Simulation summary

| Crystal | System | Functional | Remark | Result |
|---|---|---|---|---|
| HF on the AlN(0001) surface with 3/4 ML NH2 and 1/4 ML NH3 on the top Al atoms | molecular adsorption, coverage 1.00 nm⁻² | RPBE-D3//r2SCAN+rVV10 | not checked against measurements; the slab has an unscreened polarization field; at best metastable, as a reacted form is lower in r2SCAN+rVV10 | ΔE_ads (negative means binding) -0.40 eV |
| adsorbed H2Se on bare Co(0001) | molecular adsorption, coverage 1.19 nm⁻² | vdW-DF2 | the same calculation in r2SCAN+rVV10 missed its lab check; at best metastable, as a reacted form is lower in r2SCAN+rVV10 | ΔE_ads (negative means binding) -0.44 eV |
| CHF3 adsorbed on amorphous Al2O3 with 7.2 OH per nm² | coverage 0.90 per nm², intact | ωB97M-V//r2SCAN+rVV10 | not checked against measurements; one small patch, and a learned potential made the glass; the surface is metastable, as it has a lower form | ΔE_ads (negative means binding) -0.51 eV |
| HexSH adsorbed on dried amorphous SiO2, with strained, exposed Si and 1.4 free OH per nm² | molecular adsorption, coverage 0.69 nm⁻² | RPBE-D3//r2SCAN+rVV10 | the same calculation in r2SCAN+rVV10 missed its lab check; one small patch, and a learned potential made the glass; the surface is metastable, as it has a lower form | ΔE_ads (negative means binding) -1.21 eV |
| OH adsorbed on θ-TaN(0001) whose next N layer is fully replaced by NH | molecular adsorption, coverage 1.12 nm⁻² | RPBE | not checked against measurements; an idealized termination; at best metastable, as a reacted form is lower in r2SCAN+rVV10; a bond of the surface opens | ΔE_ads (negative means binding) -1.91 eV |
| SiHMe3 adsorbed on TiN(111), with a full layer of O in the places of the next N, and H on one O in three | molecular adsorption, coverage 1.08 nm⁻² | rev-vdW-DF2 | not checked against measurements; an idealized termination | ΔE_ads (negative means binding) -0.45 eV |
| SiH3(NMe2) adsorbed on a free monolayer of h-BN | molecular adsorption, coverage 0.74 nm⁻² | ωB97M-V//r2SCAN+rVV10 | not checked against measurements | ΔE_ads (negative means binding) -0.52 eV |
| adsorbed AsH3 on bare Rh(111) | molecular adsorption, coverage 1.01 nm⁻² | RPBE | the same calculation in r2SCAN+rVV10 missed its lab check; at best metastable, as a reacted form is lower in r2SCAN+rVV10 | ΔE_ads (negative means binding) -0.74 eV |
| MoO2Cl2 on Si/Mo(110) at an Si precoverage of 16.9 atoms/nm² | in-plane cell area 1.12 nm² | optB88-vdW//rev-vdW-DF2 | the same calculation in rev-vdW-DF2 missed its lab check on clean surfaces; the surface itself rearranges; the layer rearranges into a higher form than its reference, and a lower one may exist; a ligand has nearly left the adsorbed molecule | binding energy to the surface (negative if bound) -1.94 eV |
| NH3 adsorbed at the bare (100) facet of TaC | molecular adsorption, coverage 0.78 nm⁻² | r2SCAN+rVV10 | this method missed its lab check | ΔE_ads (negative means binding) -1.24 eV |
| AlMe2Cl adsorbed on amorphous Ta2O5 with 4.7 OH per nm² | molecular adsorption, coverage 0.79 nm⁻² | r2SCAN+rVV10 | not checked against measurements; one small patch, and a learned potential made the glass; counts from the monomer, though the vapour can be largely dimers; the surface is metastable, as it has a lower form | ΔE_ads (negative means binding) -2.14 eV |
| Ru(C6H6)(tmm) adsorbed on Ru(0001) precovered with 12.6 O per nm² | 1.59 nm² cell, tmm: trimethylenemethane | rev-vdW-DF2 | this method missed its lab check on clean surfaces; includes a transfer of charge that depends on the cell, and is probably overstated | binding energy to the surface (negative if bound) -0.99 eV |
| CH3NH2(ads) on TiSi(210) (Si-term., b < c < a) | - | optB88-vdW//rev-vdW-DF2 | the same calculation in rev-vdW-DF2 missed its lab check | binding energy to the surface (negative if bound) -1.41 eV; E_f [CH4(g)/NH3(g)/H2(g) reference] -0.38 eV |
| O adatom on clean Pd(111) | coverage of 0.95 nm⁻² | r2SCAN+rVV10 | this method missed its lab check | ΔE_ads (negative means binding) -4.38 eV; E_ads (vs. ½ O2) -1.55 eV |
| HCOOH on unpassivated CoSi2(111), Si-Co-Si trilayer-terminated | molecular adsorption, coverage 0.91 nm⁻² | vdW-DF2 | not checked against measurements; at best metastable, as a reacted form is lower in r2SCAN+rVV10 | ΔE_ads (negative means binding) -0.25 eV |
| CH2 on bare TiO2 anatase (101) | molecular adsorption, coverage 0.86 nm⁻² | ωB97M-V//r2SCAN+rVV10 | not checked against measurements | ΔE_ads (negative means binding) -3.17 eV |
| PCl3 adsorbed on silicon (100)-(2×1) terminated with one Cl per dimer atom | molecular adsorption, coverage 0.85 nm⁻² | r2SCAN+rVV10 | not checked against measurements | ΔE_ads (negative means binding) -0.30 eV |
| Zr(NMe2)4 adsorbed on bare monoclinic ZrO2(-111) | coverage 0.75 per nm², intact | HSE06-D3//r2SCAN+rVV10 | not checked against measurements; at best metastable, as a reacted form is lower in r2SCAN+rVV10 | ΔE_ads (negative means binding) -3.96 eV |
| N2H4 on amorphous HfO2 with 6.7 OH/nm² | molecular adsorption, coverage 0.84 nm⁻² | ωB97M-V//r2SCAN+rVV10 | not checked against measurements; one small patch, and a learned potential made the glass | ΔE_ads (negative means binding) -1.41 eV |
| adsorption of NH3 on fluorinated wurtzite ZnO(0001) carrying 5.6 bridging F per square nanometre | molecular adsorption, coverage 0.92 nm⁻² | RPBE-D3//r2SCAN+rVV10 | not checked against measurements; the slab has an unscreened polarization field; a bond of the surface opens | ΔE_ads (negative means binding) -1.29 eV |
| EtSH adsorbed on a free monolayer of WSe2 | coverage 0.66 per nm², intact | ωB97M-V//r2SCAN+rVV10 | not checked against measurements | ΔE_ads (negative means binding) -0.39 eV |
| SiH2(NMe2)2 adsorbed on bare NiSi(010), in the setting Pnma, whose b is the shortest axis | molecular adsorption, coverage 0.89 nm⁻² | r2SCAN+rVV10 | not checked against measurements; the thin slab distorts; the surface is metastable, as it has a lower form | ΔE_ads (negative means binding) -2.47 eV |
| HfI4 adsorbed at the bare (110) facet of RuO2 | molecular adsorption, coverage 0.85 nm⁻² | rev-vdW-DF2 | the same calculation in r2SCAN+rVV10 missed its lab check; at best metastable, as a reacted form is lower in r2SCAN+rVV10 | ΔE_ads (negative means binding) -3.94 eV |
| BCl3 adsorbed on a bare amorphous InGaZnO4 slab | molecular adsorption, coverage 0.86 nm⁻² | r2SCAN+rVV10 | not checked against measurements; partly dissociated, with a bond stretched by over 18%; one small patch, and a learned potential made the glass; at best metastable, as a reacted form is lower in r2SCAN+rVV10 | ΔE_ads (negative means binding) -2.34 eV |